Relaxed structures from a DFT study of N on Si's site near the interface of SiO2 on Si(001)

They can include metastable forms and reference structures, such as a clean host or a free molecule. Learned potentials proposed many of the starting structures, and made any amorphous part.

A periodic cell (H12NO172Si331, net moment 1 μB), relaxed in HSE06:
516
Lattice="12.1738 12.1738 0 -12.1738 12.1738 0 -0.3008 0.1299 29.8115" pbc="T T T"
O 0.964 8.326 0.044
O 0.961 20.503 0.04
O 5.97 6.071 0.139
Si 9.335 11.239 0.137
O 5.966 18.261 0.131
Si -2.838 11.268 0.162
O -8.358 13.548 0.263
O 3.809 13.55 0.258
Si 2.459 8.951 0.429
Si 2.456 21.128 0.424
O -1.751 10.134 0.519
O -1.765 22.278 0.52
Si -9.912 13.097 0.575
Si 2.257 13.096 0.574
Si 4.479 17.733 0.649
Si 4.479 5.553 0.657
Si -4.72 6.626 0.696
Si -0.454 7.686 0.665
Si 7.098 10.538 0.68
Si -5.071 10.569 0.676
Si -6.882 14.089 0.738
Si 5.29 14.085 0.724
Si -4.721 18.788 0.71
Si -0.455 19.853 0.657
Si -0.276 3.916 0.774
Si -0.285 16.079 0.781
Si -2.624 3.295 0.925
O 9.822 12.493 1.014
Si -2.63 15.462 0.95
O -2.394 12.482 1.113
Si -9.855 10.983 1.713
Si 2.319 10.979 1.71
Si 3.512 19.516 1.842
Si 3.512 7.333 1.852
Si -1.271 9.446 1.948
Si -1.279 21.596 1.948
Si 1.11 2.436 1.977
Si -0.079 5.877 2.021
Si -4.975 8.591 1.967
Si 7.181 8.561 1.996
Si 6.105 12.243 1.954
Si -6.064 12.258 1.979
Si 1.101 14.602 1.984
Si -0.081 18.047 2.014
Si -3.775 4.976 2.057
Si -7.363 15.912 2.096
Si 4.811 15.911 2.079
Si -3.779 17.142 2.086
Si 9.638 13.57 2.231
Si -2.563 13.593 2.301
Si 0.515 10.412 3.192
Si -8.007 11.569 3.185
Si 4.168 11.552 3.172
Si 0.503 22.576 3.175
Si 2.911 3.141 3.344
Si 1.767 6.634 3.293
Si -6.858 8.011 3.262
Si 5.3 7.962 3.312
Si 2.912 15.314 3.334
Si 1.761 18.818 3.282
Si -0.609 1.773 3.45
Si -1.946 5.568 3.4
Si -3.137 9.105 3.358
Si 9.03 9.081 3.36
Si 6.628 16.462 3.424
Si -1.934 17.731 3.416
Si -4.428 12.897 3.535
Si 7.793 12.859 3.458
Si -0.607 13.951 3.482
Si -5.555 16.455 3.459
Si 1.126 8.545 4.564
Si -8.643 13.404 4.601
Si 3.538 13.392 4.577
Si 1.12 20.726 4.566
Si -1.329 3.673 4.679
Si 5.942 6.115 4.747
Si -6.19 6.182 4.657
Si -7.427 9.807 4.651
Si 4.744 9.794 4.652
Si -3.739 10.971 4.701
Si 8.427 10.953 4.685
Si -0.054 12.104 4.747
Si -1.314 15.852 4.716
Si 2.357 17.092 4.74
Si -0.083 24.267 4.713
Si 2.358 4.907 4.76
Si -2.524 7.351 4.785
Si 7.187 14.658 4.798
Si -2.535 19.512 4.791
Si -5.061 14.692 4.903
Si 0.486 4.301 6.025
Si -0.643 7.961 6.04
Si 2.928 9.15 5.992
Si -5.586 10.372 6.03
Si 6.585 10.363 6.028
Si -10.431 12.762 5.992
Si 1.777 12.778 6.034
Si 5.32 14.011 6.032
Si -0.658 20.144 6.038
Si 2.925 21.345 5.995
Si -4.381 6.744 6.072
Si -1.913 11.552 6.072
Si 10.243 11.55 6.054
Si -3.128 15.249 6.106
Si 9.048 15.25 6.079
Si 0.511 16.478 6.062
Si 4.195 17.712 6.054
Si -4.387 18.9 6.09
Si 4.142 5.433 6.189
Si -6.956 14.054 6.172
Si 0.998 2.398 7.26
Si -3.744 4.909 7.414
Si -0.056 6.114 7.397
Si 3.571 7.352 7.394
Si -4.974 8.569 7.421
Si 7.205 8.56 7.426
Si -1.289 9.745 7.431
Si -9.817 10.997 7.388
Si 2.356 10.957 7.392
Si -6.186 12.204 7.39
Si 5.969 12.194 7.382
Si -2.502 13.404 7.411
Si 9.633 13.397 7.384
Si 1.145 14.627 7.376
Si 4.775 15.858 7.387
Si -3.758 17.074 7.438
Si -0.079 18.309 7.403
Si 3.563 19.542 7.387
Si -1.294 21.936 7.427
Si -7.59 15.786 7.735
Si -0.722 1.848 8.722
Si -1.894 5.517 8.743
Si 1.824 6.568 8.743
Si -8.043 11.755 8.743
Si -4.347 12.824 8.745
Si 7.799 12.818 8.73
Si -0.667 14.011 8.75
Si 2.958 15.256 8.743
Si 5.397 7.931 8.784
Si -6.808 8.011 8.773
Si -3.129 9.143 8.776
Si 0.554 10.329 8.766
Si 4.168 11.57 8.754
Si -5.577 16.443 8.799
Si 6.594 16.475 8.756
Si -1.905 17.688 8.763
Si 1.75 18.908 8.752
Si -3.127 21.323 8.779
Si 0.533 22.587 8.756
N -8.768 15.409 9.084
Si 2.613 4.624 9.973
Si -8.587 13.801 9.954
Si -0.064 0.082 10.1
Si -1.253 3.687 10.086
Si -6.194 6.139 10.121
Si -2.525 7.3 10.126
Si 1.169 8.443 10.077
Si 4.797 9.765 10.117
Si -7.417 9.887 10.097
Si -3.729 11.004 10.096
Si 8.443 11.013 10.094
Si -0.053 12.191 10.11
Si 3.569 13.424 10.09
Si -4.901 14.646 10.138
Si 7.236 14.654 10.103
Si -1.253 15.858 10.108
Si 2.381 17.082 10.108
Si -2.518 19.485 10.139
Si 1.133 20.742 10.084
Si -6.148 18.276 10.158
Si -3.094 3.109 11.446
Si 0.685 4.212 11.353
Si -0.67 7.905 11.436
Si 2.96 9.121 11.43
Si -9.216 9.177 11.421
Si -5.564 10.42 11.444
Si -1.899 11.621 11.447
Si 10.273 11.645 11.442
Si -10.377 12.968 11.363
Si 5.401 14.033 11.438
Si -6.765 14.062 11.433
Si 4.205 5.473 11.509
Si -4.352 6.684 11.491
Si 6.623 10.405 11.457
Si 1.755 12.831 11.474
Si -3.074 15.281 11.478
Si 0.584 16.454 11.469
Si 4.177 17.688 11.508
Si -4.325 18.863 11.522
Si -0.678 20.115 11.45
Si 0.044 6.057 12.716
Si -1.319 9.755 12.741
Si 2.341 10.952 12.748
Si -9.806 11.055 12.671
Si -1.324 21.962 12.748
Si 3.549 7.332 12.829
Si -4.981 8.561 12.754
Si 7.211 8.562 12.783
Si -6.174 12.248 12.801
Si 6.006 12.235 12.816
Si -2.47 13.467 12.818
Si 9.688 13.483 12.809
Si 4.816 15.827 12.836
Si -0.017 18.286 12.794
Si 3.542 19.549 12.826
Si 1.198 2.494 12.881
Si -3.714 4.865 12.893
Si 1.2 14.657 12.882
Si -7.323 15.827 12.867
Si -3.701 17.042 12.923
Si 0.54 22.556 14.02
Si -1.765 5.49 14.111
Si -6.788 7.991 14.134
Si 5.392 7.973 14.141
Si -3.172 9.199 14.079
Si 9.013 9.218 14.106
Si 0.513 10.32 14.07
Si -8.025 11.58 14.093
Si 4.149 11.554 14.107
Si -4.337 12.937 14.141
Si 7.837 12.933 14.149
Si -0.668 1.914 14.193
Si 1.755 6.683 14.216
Si -0.659 14.077 14.205
Si -1.793 17.694 14.178
Si 1.754 18.889 14.223
Si -9.103 15.195 14.271
Si 3.062 15.194 14.274
Si -5.561 16.406 14.295
Si 6.593 16.405 14.262
Si -2.421 7.386 15.36
Si -3.795 11.068 15.398
Si 8.386 11.081 15.422
Si -0.086 12.148 15.401
Si -12.254 12.167 15.391
Si -2.434 19.59 15.413
Si -6.181 6.177 15.46
Si 1.069 8.533 15.525
Si -7.39 9.804 15.498
Si 4.787 9.783 15.516
Si -6.175 18.349 15.485
Si 1.08 20.762 15.499
Si -1.237 3.722 15.612
Si 2.517 4.895 15.587
Si -8.568 13.284 15.609
Si 3.598 13.272 15.608
Si -1.23 15.892 15.624
Si 2.515 17.082 15.581
Si 7.154 14.573 15.737
Si -5.002 14.568 15.752
Si -4.202 6.603 16.6
Si -4.207 18.782 16.638
Si -5.724 10.937 16.734
Si 6.451 10.928 16.748
Si -1.884 11.425 16.688
Si 10.304 11.448 16.696
Si -0.912 8.445 16.836
Si 2.85 9.344 16.788
Si -9.315 9.365 16.781
Si -10.381 12.28 16.785
Si 1.787 12.266 16.789
Si -0.894 20.654 16.842
Si -3.276 3.57 16.863
Si 0.697 4.319 16.913
Si -3.262 15.742 16.88
Si 0.703 16.493 16.915
Si 4.322 5.573 16.997
Si -6.628 13.22 16.986
Si 5.54 13.214 16.984
Si 4.326 17.749 16.984
O -3.867 5.082 17.096
O -3.855 17.254 17.105
O -1.433 9.938 17.196
O -1.415 22.142 17.222
O -9.827 10.827 17.293
O 2.336 10.809 17.288
O 0.416 5.764 17.605
O 0.42 17.934 17.611
H -7.366 16.518 17.691
H 4.814 16.519 17.675
O -4.285 7.663 17.839
H -2.129 12.293 17.869
H 10.072 12.332 17.868
O -4.3 19.814 17.897
O 3.096 8.415 18.128
O -5.294 10.164 18.129
O 6.888 10.159 18.144
O 3.115 20.599 18.111
O 1.059 3.332 18.161
O -10.9 12.929 18.184
O 1.281 12.919 18.191
O 1.073 15.498 18.154
O -0.832 7.83 18.345
O -0.786 20.026 18.345
O -2.945 3.121 18.404
O -2.925 15.307 18.422
Si 4.165 7.297 18.635
Si 4.176 19.473 18.621
Si -0.462 6.345 18.825
Si -5.116 8.686 18.765
Si 7.042 8.685 18.795
Si -0.449 18.534 18.828
O -6.592 8.051 18.921
O 5.559 8.067 18.938
Si 1.59 2.082 19.03
O -1.795 5.466 18.983
Si 1.595 14.251 19.03
O -1.795 17.672 18.993
Si -7.566 13.499 19.2
Si 4.61 13.494 19.202
O -8.974 14.348 19.227
O 3.204 14.344 19.233
Si -2.502 4.149 19.583
Si -2.489 16.347 19.594
O -7.857 12.011 19.813
O 4.32 12.006 19.817
O 3.738 6.722 20.116
O 3.744 18.904 20.103
O 0.406 6.356 20.165
O -4.314 8.84 20.156
O 7.835 8.837 20.189
O -6.545 14.28 20.186
O 5.635 14.275 20.184
O 0.417 18.54 20.169
O 0.782 1.973 20.429
O -3.763 4.64 20.436
O 0.783 14.15 20.427
O -3.755 16.824 20.447
O -1.418 3.398 20.475
O -1.397 15.603 20.483
H -10.047 11.004 20.609
H 2.128 11.005 20.618
O -6.084 17.911 20.801
O 6.088 17.907 20.795
H 2.41 7.963 21.07
O -3.436 11.143 21.139
O 8.728 11.139 21.149
Si -8.715 11.389 21.067
Si 3.461 11.391 21.074
O 10.591 13.04 21.144
O -1.588 13.06 21.137
O -4.179 13.626 21.099
O 8 13.627 21.096
H 2.41 20.148 21.075
Si -0.638 2.191 21.172
Si -0.634 14.378 21.172
Si 4.715 6.359 21.38
Si 4.713 18.533 21.37
Si -4.899 4.919 21.523
Si -4.046 9.693 21.504
Si 8.118 9.694 21.53
Si -5.628 14.193 21.513
Si 6.55 14.191 21.512
Si -4.897 17.097 21.529
Si 0.538 6.966 21.649
O 1.717 8.061 21.727
O -7.969 10.103 21.698
O 4.205 10.106 21.711
Si -3.056 12.613 21.665
Si 9.116 12.608 21.668
Si 0.54 19.146 21.654
O 1.723 20.236 21.74
O -0.846 7.672 22.057
O -5.452 15.688 22.098
O 6.722 15.686 22.097
O -0.844 19.855 22.059
O -7.126 7.697 22.198
O 5.049 7.699 22.204
O -8.826 12.527 22.215
O 3.351 12.533 22.219
O 4.013 5.233 22.296
O -5.453 9.803 22.275
O 6.718 9.811 22.311
O 4.007 17.407 22.284
O -2.992 9.007 22.495
O -2.996 21.18 22.512
O 0.789 5.703 22.626
Si -6.934 9.252 22.585
Si 5.235 9.253 22.602
O -6.321 13.258 22.649
O 5.857 13.258 22.649
O 0.782 17.879 22.628
O -0.398 2.653 22.702
O -0.393 14.827 22.706
O -4.4 5.812 22.777
O -4.401 17.986 22.787
O -2.208 4.562 23.207
Si -1.794 8.234 23.218
Si -7.846 13.316 23.219
Si 4.334 13.319 23.223
O -8.283 14.863 23.173
O 3.898 14.867 23.179
O -2.209 16.73 23.213
Si -1.793 20.407 23.226
O -3.128 12.704 23.281
O 9.039 12.707 23.282
Si 3.878 4.24 23.564
Si 3.879 16.42 23.559
Si -1.165 3.507 23.842
Si -1.162 15.679 23.846
Si -3.219 5.637 23.868
Si -3.218 17.807 23.875
O -2.44 7.028 24.09
O -2.432 19.195 24.095
Si 1.081 5.321 24.157
O -0.921 9.152 24.231
O -7.161 9.424 24.187
O 4.998 9.414 24.203
Si 1.08 17.497 24.158
O -0.922 21.326 24.239
O 2.462 4.523 24.266
O 2.463 16.702 24.262
O -0.868 12.406 24.486
O 11.3 12.41 24.487
Si -2.315 13.105 24.61
Si 9.853 13.109 24.608
O 5.044 16.716 24.649
O -0.078 4.328 24.709
O -7.943 12.639 24.694
O 4.238 12.64 24.697
O -0.076 16.502 24.713
O -7.132 16.699 24.659
O -2.057 2.52 24.753
O -2.052 14.689 24.756
O 1.146 6.671 25.023
O -10.484 11.995 24.984
O 1.7 11.993 24.984
O 1.143 18.848 25.022
O 4.789 7.052 25.164
O 4.798 19.241 25.161
O -3.77 5.109 25.283
O -3.769 17.28 25.29
Si -6.739 8.519 25.467
Si 5.428 8.502 25.474
O -5.118 8.515 25.641
O 7.05 8.489 25.644
Si -11.957 12.149 25.633
Si 0.226 12.147 25.63
Si -1.001 9.369 25.842
Si -9.095 12.283 25.776
Si 3.087 12.279 25.779
Si -1.008 21.542 25.849
Si 4.939 5.606 25.858
O -3.098 12.624 25.918
O 9.068 12.627 25.913
Si 4.942 17.794 25.852
O -2.586 9.418 26.131
O -2.594 21.578 26.136
O -0.242 10.736 26.307
O -0.255 22.913 26.312
Si 1.123 7.37 26.474
O 2.255 8.523 26.517
Si 1.122 19.546 26.474
O 2.257 20.697 26.514
O 0.313 1.298 26.603
O -0.308 8.123 26.628
O 0.32 13.472 26.598
O -0.307 20.3 26.634
Si -4.1 9.274 26.654
Si 8.062 9.265 26.651
O -8.879 11.013 26.744
O 3.306 11.006 26.744
O -9.27 13.57 26.749
O -5.898 17.902 26.74
O 6.28 17.91 26.736
Si -4.425 5.075 26.753
O 3.682 5.206 26.769
O 7.454 10.758 26.819
O 2.91 13.563 26.757
Si -4.424 17.252 26.76
O 3.683 17.392 26.761
O -7.368 8.999 26.883
O 4.805 8.98 26.893
O -4.696 10.765 26.857
Si -3.885 12.116 27.214
Si 8.276 12.097 27.196
O -4.707 15.742 27.233
O 7.45 15.733 27.207
Si -8.864 9.487 27.268
Si 3.312 9.482 27.273
Si -10.618 14.095 27.484
Si 1.56 14.095 27.483
O 1.743 3.542 27.642
O 1.397 6.197 27.576
O 1.751 15.716 27.635
O 1.395 18.371 27.573
Si 2.482 4.995 27.818
O -3.458 5.884 27.775
O -4.902 13.231 27.763
O 7.28 13.219 27.77
Si 2.484 17.172 27.81
O -3.462 18.073 27.775
O -4.008 8.476 28.053
O -4.025 20.659 28.063
O 9.298 11.708 28.384
O -2.862 11.779 28.419
Si -4.891 14.696 28.44
Si 7.283 14.695 28.424
Si -3.443 7.154 28.814
Si -3.45 19.336 28.819
O -9.174 9.389 28.856
O 3.002 9.384 28.861
O -10.893 13.385 28.914
O 1.274 13.391 28.915
H -0.179 4.283 29.176
H -0.197 16.436 29.178
O 3.163 5.167 29.279
H 6.005 10.444 29.255
H -6.179 10.495 29.257
O -6.283 14.768 29.279
O 5.892 14.763 29.267
O 3.165 17.346 29.271
O -1.921 19.599 29.349
O -1.918 7.421 29.357
O -3.627 14.973 29.401
O 8.551 14.999 29.369
